Simulation summary

At the DFT-r2SCAN level, the 155Gd Mössbauer spectrum of NaGd2OsO6 [P21/c, monoclinic] shows a Gd isomer shift relative to the SmPd3 source of 0.55 mm/s, an eQV_zz(Gd) of -8.16 mm/s, a main component Vzz of the EFG tensor at Gd of -18.5 ×10²¹ V/m² and an electric field gradient asymmetry η at the gadolinium nucleus of 0.76.